Sr2Zn5Ge3 (P4mm, No. 99); r2SCAN; incompressibility 65 GPa
Na2Mo2O7 (Cmce, No. 64); r2SCAN; incompressibility 51 GPa
Y6NiBr10 (P-1, No. 2); r²SCAN+rVV10; incompressibility 24 GPa
Pd4PtSn (Cmmm, No. 65); r2SCAN; incompressibility 183 GPa